DFT results

Within r2SCAN+rVV10, SiH2Cl2 adsorbed on Si(111), with one Cl on each top Si atom (coverage 0.87 per nm², intact) is found to have a smallest interatomic distance between non-bonded adsorbate Cl and surface Cl atoms of 3.69 angstrom, a largest Δd(Si-Cl) on adsorption of 0.002 angstrom and a largest Δd(Si-H) on adsorption of 0.000 angstrom.

Within r2SCAN+rVV10, Si2Cl6 on 2×1-reconstructed Si0.5Ge0.5(100) with both atoms of each dimer capped by one Cl (coverage 0.82 per nm², intact) (remark: one random arrangement of the alloy) is found to have a smallest interatomic distance between non-bonded adsorbate Cl and surface Cl atoms of 3.58 angstrom, a largest change in Si-Si bond length on adsorption of 0.033 angstrom and a largest Δd(Si-Cl) on adsorption of 0.005 angstrom.